{"formula": "LiFeHfZrO₆", "sg": "No. 146", "xc": "HSEsol", "largest spin moment on one atom [μB]": 4.231}
{"formula": "CrVF₆", "sg": "No. 148", "xc": "HSE", "largest spin moment on one atom [μB]": 2.885}
{"formula": "AgSnZnMnSe4", "sg": "C2", "case": "spins up-up-down", "xc": "HISS", "largest spin moment on one atom [μB]": 4.314}
{"formula": "Cu4NiSi2S7", "sg": "C2", "case": "at 3 GPa", "xc": "HSE", "largest spin moment on one atom [μB]": 1.463}
{"formula": "TlFeCl₆", "sg": "No. 148", "case": "parallel spin alignment", "xc": "GAM", "largest spin moment on one atom [μB]": 3.854}
{"formula": "Pu₂O₂S", "sg": "No. 164", "xc": "r²SCAN", "largest spin moment on one atom [μB]": 4.949}
{"formula": "C₁₀H₂₂MnN₄O₁₆P₄", "sg": "No. 2", "case": "at p = 7.5 GPa", "xc": "HSEsol", "largest spin moment on one atom [μB]": 4.352}
{"formula": "NaPuCO₅", "sg": "No. 194", "case": "ε_biax = +3.6% in the (11-20) plane", "xc": "HSE", "largest spin moment on one atom [μB]": 2.434}
{"formula": "RbCrVCl₆", "sg": "No. 163", "case": "ε_biax = +0.5% in the (0001) plane", "xc": "r²SCANh", "largest spin moment on one atom [μB]": 3.049}
{"formula": "CrSCl", "sg": "No. 156", "case": "at p = 4 GPa", "xc": "HSE", "largest spin moment on one atom [μB]": 2.812}
{"formula": "Heusler TiFe₂Si", "case": "in the TiFe₂Ge lattice", "xc": "GGA-PBEsol", "largest spin moment on one atom [μB]": 0.000, "Poisson's ratio (Hill average)": 0.227, "longitudinal speed of sound in a polycrystal [km/s]": 7.657, "transverse speed of sound in a polycrystal [km/s]": 4.552, "elastic Debye temperature [K]": 660.0}
{"formula": "W₃VSe₃Te₅", "sg": "No. 156", "xc": "HSE", "largest spin moment on one atom [μB]": 1.368}